[an independent-particle absorption spectrum (r2SCAN, shifted to HSE06's gap)] Sc2O2S in P63/mmc, gap: HSE06, wavelength: 589, thickness: 500: computed offset of the absorption edge above Eg = 0.63 eV, variation of the optical absorption onset with polarisation = 0.48 eV, α(589 nm) = 0.00 per μm, maximum theoretical power conversion efficiency (PCE) of a solar absorber layer 500 nm thick = 0.2 %, Abbe's number = 19.5
[HSE06] orthorhombic NaY(O2)2 in Fddd: computed Eg = 4.3 eV